{"compound": "sulfur at a Σ5 coincidence-site-lattice symmetric tilt boundary in fcc Rh, (310) plane and [001] tilt axis", "system": "interstitial, 4.38 solute atoms/nm²", "method": "r2SCAN meta-GGA", "remark": "the solute changed the boundary's structure", "minimum S-Rh distance [angstrom]": 2.27, "Bader charge on the sulfur solute [e]": -0.37, "additional expansion perpendicular to the boundary plane vs. the clean boundary [angstrom]": 0.37}